WRu5, (10-10)-oriented film, about 8 Å thick ({11-20} on the underlying hexagonal axes) by r²SCAN -> average DOS within approximately ±0.2 eV of the Fermi level 1.211 states/eV per atom
(001)-oriented tetragonal CaIn2Ir4Sn4 surface (space group No. 121), 14.5 Å film by GGA-PBEsol -> average DOS within approximately ±0.2 eV of the Fermi level 0.444 states/eV per atom
PdAu4Ag3, (100)-oriented film, about 10 Å thick ({110} on the underlying tetragonal axes), with Cd for the outermost Ag by optB88-vdW (remark: doubtful) -> average DOS within approximately ±0.2 eV of the Fermi level 0.283 states/eV per atom
(100)-oriented monoclinic Sr2In3Bi2 surface (space group No. 12), 11.2 Å film by HSE -> average DOS within approximately ±0.2 eV of the Fermi level 0.410 states/eV per atom
cubic ScPdAuZn (space group No. 216) by r²SCAN -> average DOS within approximately ±0.2 eV of the Fermi level 0.446 states/eV per atom, ⟨v_F⟩ 7.358 10⁵ m/s
(100)-oriented orthorhombic La2Cu2Ga surface (space group No. 71), 8.6 Å film by r²SCAN -> average DOS within approximately ±0.2 eV of the Fermi level 0.794 states/eV per atom
(100)-oriented tetragonal Hf2Ga5 surface (space group No. 127), 4.7 Å film by LDA -> average DOS within approximately ±0.2 eV of the Fermi level 0.898 states/eV per atom
rhombohedral K2AgNiBr6 (space group No. 148) by LDA -> average DOS within approximately ±0.2 eV of the Fermi level 0.361 states/eV per atom, maximum spin magnetic moment on a single atom 0.000 Bohr magnetons